* tetragonal ScRh₄In₃ (space group I4/mmm): r2SCAN unscreened plasma energy of free electrons 3.92 eV, least unscreened plasma energy over polarisations 3.12 eV, lowest plasmon 13.09 eV, sunlight absorbed by an opaque piece 49 %, daylight through a 10 nm film 27 %, width of hyperbolic range 0.00 eV
* tetragonal Zr₃Cu₂ (space group I4/mmm): r2SCAN unscreened plasma energy of free electrons 4.16 eV, least unscreened plasma energy over polarisations 2.86 eV, lowest plasmon 15.61 eV, plasmonic quality −ε1/ε2 at 633 nm 0.06, sunlight absorbed by an opaque piece 39 %, daylight through a 10 nm film 20 %
* orthorhombic Ba₃Cu₁₁ (space group Immm): r2SCAN unscreened plasma energy of free electrons 3.84 eV, least unscreened plasma energy over polarisations 2.55 eV, lowest plasmon 7.21 eV, plasmonic quality −ε1/ε2 at 633 nm 0.49, sunlight absorbed by an opaque piece 38 %, daylight through a 10 nm film 36 %
* hexagonal AcCd₅ (space group P6/mmm): r2SCAN unscreened plasma energy of free electrons 4.37 eV, least unscreened plasma energy over polarisations 4.06 eV, lowest plasmon 8.64 eV, plasmonic quality −ε1/ε2 at 633 nm 0.20, sunlight absorbed by an opaque piece 33 %, daylight through a 10 nm film 15 %
* rhombohedral SrCa₂Pd₈Pt (space group R3̄m): r2SCAN unscreened plasma energy of free electrons 3.00 eV, least unscreened plasma energy over polarisations 2.28 eV, lowest plasmon 8.59 eV, plasmonic quality −ε1/ε2 at 633 nm 0.37, sunlight absorbed by an opaque piece 38 %, daylight through a 10 nm film 26 %
* Ga8Al3 (space group C2/m): r2SCAN unscreened plasma energy of free electrons 11.38 eV, least unscreened plasma energy over polarisations 10.85 eV, lowest plasmon 14.20 eV, plasmonic quality −ε1/ε2 at 633 nm 4.0, sunlight absorbed by an opaque piece 6 %, daylight through a 10 nm film 8 %
* tetragonal Sc₂RuCu (space group P4/mmm): r2SCAN unscreened plasma energy of free electrons 5.41 eV, least unscreened plasma energy over polarisations 5.30 eV, lowest plasmon 12.73 eV, sunlight absorbed by an opaque piece 42 %, daylight through a 10 nm film 30 %, width of hyperbolic range 0.00 eV
* BaPd2In (space group Pmmn): r2SCAN unscreened plasma energy of free electrons 4.28 eV, least unscreened plasma energy over polarisations 2.14 eV, lowest plasmon 20.40 eV, plasmonic quality −ε1/ε2 at 633 nm 0.57, sunlight absorbed by an opaque piece 41 %, daylight through a 10 nm film 43 %
* tetragonal Ag₃SiSe₄ (space group I4̄2m): r²SCAN+rVV10 unscreened plasma energy of free electrons 2.22 eV, least unscreened plasma energy over polarisations 2.06 eV, lowest plasmon 1.44 eV, width of clear window above plasmon 0.18 eV, sunlight absorbed by an opaque piece 73 %, daylight through a 10 nm film 85 %
* tetragonal LaPd₂Zn₂ (space group I4/mmm): r2SCAN unscreened plasma energy of free electrons 5.38 eV, least unscreened plasma energy over polarisations 4.59 eV, lowest plasmon 10.78 eV, plasmonic quality −ε1/ε2 at 633 nm 0.53, sunlight absorbed by an opaque piece 35 %, daylight through a 10 nm film 36 %
* ScAl2 (space group Cmmm): r2SCAN unscreened plasma energy of free electrons 4.19 eV, least unscreened plasma energy over polarisations 3.40 eV, lowest plasmon 15.08 eV, plasmonic quality −ε1/ε2 at 633 nm 0.24, sunlight absorbed by an opaque piece 39 %, daylight through a 10 nm film 22 %
* cubic HfNbRu₂ (space group Fm3̄m): r2SCAN unscreened plasma energy of free electrons 4.87 eV, lowest plasmon 14.95 eV, sunlight absorbed by an opaque piece 43 %, daylight through a 10 nm film 17 %, mean interband ε2 from 800 to 2500 nm 30